First-principles data

* Li4SrP2 in R-3m: DFT (r2SCAN) net moment 0.00 μB/atom
* Na2Ir(HF2)F4 in C2/m: DFT (r2SCAN) net moment 0.00 μB/atom
* WOBr3 in P2_1/c: DFT (r2SCAN) density 5.51 g/cm³, energy above competing phases -18 meV/atom, cohesive energy 4.06 eV/atom; vs experiment: WOBr3 (phase not stated): density 5.87 g/cm³
* CaHgOBr2 in P2_1/c: DFT (r2SCAN) volume 24.8 Å³/atom
* NaPa3O8 in C2/m: r²SCAN+rVV10 density 8.98 g/cm³, cohesive energy 7.46 eV/atom
* TlBO2 in P2_1: r²SCAN+rVV10 energy of formation -1.93 eV/atom
* LaZn2Sn2 in I4/mmm: DFT (PBEsol) density 7.39 g/cm³, states at Fermi level 0.27 per eV per atom
* LiSbS2 in Fdd2: hybrid DFT (HSE06) calculated least direct gap 1.11 eV
* BaZnF4 in Cmc2_1: r²SCAN, of the electrons alone, at long wavelengths refractive index 1.552, birefringence 0.031; vs experiment: refractive index 1.5214 (at 589 nm, greatest principal value)
* CsGaO2 in Ima2: DFT (r2SCAN) density 5.46 g/cm³, cohesive energy 4.28 eV/atom
* Ho5Mg3SiS6 in P4/nmm: a learned potential, on a structure that the potential relaxed and DFT didn't volume by a learned potential, on a structure that it relaxed and DFT didn't 19.72 Å³ per atom, formation energy by a learned potential, on a structure that it relaxed and DFT didn't -1.727 eV per atom, energy above rivals by a learned potential, on a structure that it relaxed and DFT didn't 81 meV per atom
* NbGeSb in P4/nmm: DFT (r2SCAN) width of the hyperbolic range of photon energy 0.00 eV, chroma C* 3, lightness L* 76, redness a* -1, yellowness b* -3, least plasma energy over polarisations 2.06 eV